DFT results

SnAuCu (001) surface (I4/mmm), slab thickness = 13.0 Å | WC (remark: doubtful: it includes the strain energy of another functional's geometry) | surface energy 0.81 J/m²
Al9Pt2 (001) surface (P21/c), slab thickness = 13.2 Å | GGA-PBEsol | surface energy 1.47 J/m²
ordered MgSn0.5Si0.5N2 (100) surface (I-4), slab thickness = 9.5 Å | PW91 (remark: doubtful: it includes the strain energy of another functional's geometry) | surface energy 2.79 J/m²
ordered Ga0.25Al0.75N (010) surface (Cm), slab thickness = 6.3 Å | PET-OMAD-S (machine-learned potential) | surface energy 2.20 J/m²
InAg2 (11-20) surface (R3m), slab thickness = 7.6 Å | r2SCAN meta-GGA (remark: doubtful: it includes the strain energy of another functional's geometry) | surface energy 0.60 J/m²
delafossite CuInO2 (10-10) surface, slab thickness = 5.8 Å | MACE-MPA-0 (machine-learned potential) | surface energy 1.12 J/m²
ordered Ga0.5Al0.5N (11-20) surface (P3m1), slab thickness = 9.4 Å | GGA-PBE (remark: doubtful: the cell isn't fully relaxed) | surface energy 1.90 J/m²
LaRbCl4 (11-20) surface (R-3m), slab thickness = 7.6 Å | GGA-PBE | surface energy 0.14 J/m²